2×1-reconstructed Si(100) slab with both atoms of every dimer singly F-terminated, F atom (in C4F5; bonded to C; F-C 1.35 Å) of reacted hexafluorobutadiene (split into C4F5 (on Si) and F (on Si)), adsorbed at a surface density of 0.85 × 10¹⁴ per cm²
functional: r2SCAN+rVV10
remark: other products may be lower
height above the adsorbate-free surface's top heavy atom: 0.9 Å

bare Pnma-NiSi(010) (shortest cell edge along b), N atom (in C6H18N3Sn; bonded to 2 C and Sn, and to Si of the surface; N-C 1.48 to 1.49 Å, N-Sn 2.39 Å, N-surface Si 1.86 Å) of reacted Sn(NMe2)4 (split into C6H18N3Sn (on Ni and Si) and C2H6N (on Si)), adsorbed at a surface density of 0.44 × 10¹⁴ per cm²
functional: r2SCAN+rVV10
remark: the thin slab distorts; the surface is metastable, as it has a lower form; other products may be lower
height above the adsorbate-free surface's top heavy atom: 1.9 Å

adsorbate-free Mo (110) facet, C atom (bonded to 2 H and 2 C; one of 2 alike) of intact adsorbed (benzene)(1,3-cyclohexadiene)ruthenium, adsorbed at a surface density of 0.89 × 10¹⁴ per cm²
functional: r2SCAN+rVV10
remark: partly dissociated, with a bond stretched by over 18%
height above the adsorbate-free surface's top heavy atom: 3.3 Å

clean m-HfO₂(001), Cl atom (bonded to Ta; Cl-Ta 2.33 Å) of intact adsorbed TaCl5, adsorbed at a surface density of 0.95 × 10¹⁴ per cm²
functional: r2SCAN+rVV10
remark: the surface is metastable, as it has a lower form; at best metastable, as a reacted form is lower
height above the adsorbate-free surface's top heavy atom: 1.7 Å

bare AlN(10-10), F atom (in F4Mo; bonded to Mo, and to Al of the surface; F-Mo 2.17 Å, F-surface Al 1.79 Å; one of 2 alike) of reacted MoF6 (split into F4Mo (on Al and N) and 2 × F (on Al)), coverage 1.08 per nm²
functional: r2SCAN+rVV10
remark: other products may be lower
height above the adsorbate-free surface's top heavy atom: 1.7 Å

pristine GaN(10-10), F atom (in F5W; bonded to W; F-W 1.88 Å) of the adsorbed product of the step WF6 → WF5* + F*, adsorbed at a surface density of 1.01 × 10¹⁴ per cm²
functional: r2SCAN+rVV10
remark: the product may have lower forms
height above the adsorbate-free surface's top heavy atom: 3.8 Å

bare (0001) face of beta-Si₃N₄, F atom (in C2F2; bonded to C; F-C 1.35 Å) of reacted hexafluorobutadiene (split into C2F3 (on N and Si), C2F2 (on N and Si) and F (on Si)), adsorbed at a surface density of 0.67 × 10¹⁴ per cm²
functional: r2SCAN+rVV10
remark: the surface is metastable, as it has a lower form; other products may be lower
height above the adsorbate-free surface's top heavy atom: 2.3 Å

bare anatase TiO2(101), F atom (bonded to Ti of the surface; F-surface Ti 1.95 Å) of reacted NF3 (split into NO (with O from the slab, with no bond to the surface) and 3 × F (on Ti)), coverage 0.86 per nm²
functional: r2SCAN+rVV10
remark: other products may be lower
height above the adsorbate-free surface's top heavy atom: 1.2 Å